SrCa2Se3 [P-3m1]
functional: PBEsol
Debye temperature from elastic wave velocities: 306.9 K

SrCaZnTeO6 [Cm]
functional: HSEsol+SOC
Debye temperature from elastic wave velocities: 371.9 K

SrCaSn2S4 [P2/m, no. 10]
functional: PET-OMat-S (machine-learned potential)
Debye temperature from elastic wave velocities: 308.9 K

TaPt [P4/mmm, no. 123]
functional: PBEsol
Debye temperature from elastic wave velocities: 340.4 K

TaNb2Si6 [C222]
functional: PBEsol
Debye temperature from elastic wave velocities: 631.9 K

Ca2BiTaO6 [R-3]
functional: PBEsol
Debye temperature from elastic wave velocities: 422.7 K

Li2MgZnAs2 [P-4m2, no. 115]
functional: PBEsol
Debye temperature from elastic wave velocities: 401.4 K

Zr2TiCu [P4/mmm]
functional: PBEsol
Debye temperature from elastic wave velocities: 334.5 K

TiNbSi4C6 [Pmm2, no. 25]
functional: HISS
Debye temperature from elastic wave velocities: 776.0 K

La4In4SeS [C2/m, no. 12]
functional: PBEsol
Debye temperature from elastic wave velocities: 259.5 K

ScTiP2 [P4/mmm]
functional: HSE06
Debye temperature from elastic wave velocities: 596.7 K

InAl3P4 [Pm, no. 6]
functional: PET-OMAD-S (machine-learned potential)
Debye temperature from elastic wave velocities: 417.3 K

BaCa2SeO6 [R-3, no. 148]
functional: MACE-MPA-0+D3(BJ) (machine-learned potential)
Debye temperature from elastic wave velocities: 415.8 K

BaSrZnSb2 [Cmc21, no. 36]
functional: PBEsol
Debye temperature from elastic wave velocities: 199.1 K

RbK2YI6 [R-3, no. 148]
functional: PET-OMat-S (machine-learned potential)
Debye temperature from elastic wave velocities: 109.9 K

In2B3P5 [Imm2, no. 44]
functional: PBEsol
Debye temperature from elastic wave velocities: 471.5 K

CaAuO2 [C2/m, no. 12]
functional: r²SCAN
Debye temperature from elastic wave velocities: 312.1 K

Mg2AsCl [P4/mmm, no. 123]
functional: vdW-DF2
Debye temperature from elastic wave velocities: 354.6 K

WNiPt3 [Cm, no. 8]
functional: EAM (force field)
Debye temperature from elastic wave velocities: 214.7 K

SrAg2AlGe [Imm2, no. 44]
functional: PBEsol
Debye temperature from elastic wave velocities: 251.2 K

Ta2NbHfN4 [Pmm2]
functional: PBEsol
Debye temperature from elastic wave velocities: 600.7 K

VNi5 [Cmmm, no. 65]
functional: PBEsol
Debye temperature from elastic wave velocities: 522.1 K

Pb4Cd2Se5S [C2/m]
functional: SevenNet-0 (machine-learned potential)
Debye temperature from elastic wave velocities: 190.3 K

InGa3P3Sb [Pm, no. 6]
functional: PBEsol
Debye temperature from elastic wave velocities: 324.0 K

Na3Cu2AuC6 [C2/m, no. 12]
functional: PET-MAD-S 1.6 (machine-learned potential)
Debye temperature from elastic wave velocities: 319.6 K

CuAl3As2Se2 [P-4m2]
functional: PBEsol
Debye temperature from elastic wave velocities: 332.4 K

Pb2CdSe2Te [P3m1]
functional: BEEF-vdW
Debye temperature from elastic wave velocities: 157.4 K

YNiRh [P-6m2]
functional: HSE06
Debye temperature from elastic wave velocities: 295.5 K

CsSbTeO6 [P312]
functional: PBEsol
Debye temperature from elastic wave velocities: 280.2 K

CaGa2Te4 [Cccm, no. 66]
functional: PBEsol
Debye temperature from elastic wave velocities: 190.4 K

MgLuAlO4 [Imma, no. 74]
functional: PBEsol
Debye temperature from elastic wave velocities: 526.6 K

Al4Se3S2 [C2/m]
functional: PBEsol
Debye temperature from elastic wave velocities: 383.4 K